crystal  symmetry  experimental value  method  E_form [eV per atom]
La2IrAgZn4  Amm2  -  r2SCAN  -0.42
KTlIn2I4  P2/m  -  r2SCAN+rVV10  -0.82
Pd5Cu4Ga  P4/mmm  -  r2SCAN  -0.27
Cs2PuSe3  C2/c  -  r2SCAN+rVV10  -1.52
DyPdGe  Imm2  -  r2SCAN  -1.06
La2Ni3AlSi4  P-4m2  -  r2SCAN  -0.77
CdC5ONH5Cl2  C2/c  -  r2SCAN+rVV10  -0.47
Bi2MgHfO6  P21/c  -  r2SCAN  -2.33
NaSn(HPO4)F  Pnma  -  r2SCAN+rVV10  -2.16
NaCePu2S4  P2/m  -  r2SCAN  -2.11
C8H5F  P21  -  r2SCAN+rVV10  0.02
VOF  P2/m  -  r2SCAN+U  -2.80
BaTi3Nb4O17  Cmcm  -  r2SCAN  -3.12
SrCu2F8  C2/m  -  r2SCAN+rVV10  -2.29
HfTaSe  P4/nmm  -  r2SCAN+rVV10  -0.87
Mg9Ni4In11  Cmmm  -  r2SCAN  -0.11
C9H4FeN2O4  P21/c  -  r2SCAN+rVV10  -0.43
Rb2KScBr6  P21/c  -  r2SCAN+rVV10  -2.01
Rb2PbTe3O12  R-3m  -  r2SCAN  -1.28
RaAc2ZnS5  I4/mcm  -  r2SCAN+rVV10  -2.21
Cs3Ce2TbS6  C2/m  -  r2SCAN+rVV10  -2.14
ordered SrIn0.5Al3.5  P-4m2  -  r2SCAN  -0.27
NaTlGeF6  P312  -  r2SCAN  -2.67
TeO2  Pnma  TeO2 (P41212): formation enthalpy -321.7 kJ/mol, or -1.111 eV/atom (298 K)  r2SCAN+rVV10  -1.05